First-principles data

Calculations on a Ga atom (with a share of the trapped electrons; neighbours O at 1.89, 1.90 and 1.91 Å; nearest metal Ga at 2.37 Å; 2.28 Å from the defect) at interstitial H (charge -1; as a hydroxyl; nearest metals Ga at 2.3 Å, Ga at 2.6 Å, In at 2.9 Å, Ga at 2.9 Å and Zn at 3.0 Å) in amorphous InGaZnO4 (cooled at 270 K/ps) with LAK on r2SCAN geometries (remark: such values missed their lab check; a learned potential made the glass; metals trap two of the electrons, and in HSE06 such forms are almost never as stable as charge +1; includes a lasting rearrangement of the glass) yield a ⁷¹Ga NMR quadrupolar coupling parameter C_Q of -19.4 MHz and a ηQ of 0.28.